We ran LDA on a 2D slab of LiZnCl3 and found that its valence band maximum below the vacuum level is 8.0 eV.
When a neutral calcium vacancy defect (VCa) in beta-CaB2H8 (space group P4_2/m, no. 84) (44-atom simulation cell) is calculated with r2SCAN, the total spin magnetic moment of the cell is 2 μ_B and the highest spin magnetic moment among all atomic sites is 0.200 μ_B.